First-principles data

According to r2SCAN, near-interface Sn_Ga plus H in an a-SiO₂/a-InGaZnO₄ stack (0.2 Å deep in a-InGaZnO₄, measured from interface 1) (remark: one site in one model; not checked against measurements) has a binding energy of H relative to interstitial H at 6.0 Å into the amorphous InGaZnO₄, positive for bound, E_F at the a-InGaZnO₄ VBM of -0.26 eV, an E_b(H) referenced to H interstitial 6.0 Å inside a-InGaZnO₄, bound > 0, E_F = midgap of a-InGaZnO₄ of -0.26 eV and a binding energy (positive if bound) relative to interstitial H 6.0 Å into the amorphous InGaZnO₄, Fermi level at the CBM of amorphous InGaZnO₄ of -0.26 eV.